Computed values

| Crystal | Symmetry | Case | Functional | Remark | Result |
|---|---|---|---|---|---|
| orthorhombic platinum silicide | Pnma, #62 | - | GGA-PBE | - | N(E) within ~0.2 eV of EF 0.238 states/eV per atom; polycrystalline shear modulus in the Voigt-Reuss-Hill approximation 67.35 GPa; Young's modulus E in the Hill approximation 178.8 GPa |
| TaW | Cmmm, #65 | +1.5% [100] uniaxial strain | PET-OMAD-S (machine-learned potential) | - | average volume per atom 16.6 Å3/atom |
| Sn₄AsF₄Cl | Cm, #8 | at 1.5 GPa | rev-vdW-DF2 | doubtful: the gap is so narrow that the bands may be inverted | me* 0.50 m_e |
| TiTaO4 | P-4m2 | - | optB86b-vdW+U | - | N(E) within ~0.2 eV of EF 0.114 states/eV per atom; spin polarization ratio near the Fermi energy 64.73 %; maximum local spin moment 0.901 Bohr magnetons |